- zincblende CdS (F-43m): the Wannier-Mott model (on r²SCAN's masses and permittivity) calculated exciton binding energy Eb accounted for in the optical band gap 0.05 eV
- monoclinic Ag3NaSe2 (C2/m): DFT (r2SCAN) E_form -0.4 eV atom⁻¹
- LaNi2B2C (I4/mmm): DFT (PBE) mean atomic volume 12 A^3/atom
- cubic Ba2HfO6Sn (Fm-3m): GW (G₀W₀@r²SCAN) calculated VBM–CBM gap 6.3 eV
- CaC2-type BaC2: GW (G₀W₀@HSE06) calculated VBM–CBM gap 4.3 eV
- cubic Ir2MnZr (Fm-3m): DFT (r2SCAN) magnetic moment per atom 1.3 μB per atom
- bct Si (I4/mmm): DFT (r2SCAN) density 2.19 g/cm3, decomposition energy ΔEd (compound minus competing phases) 117 meV per atom [experiment: Si (phase not stated): density 2.33 g/cm³ (p+ diffused layer)]
- hexagonal MoSb2Zr6 (P-62m): DFT (r2SCAN) magnetic moment per atom 0.0 μB per atom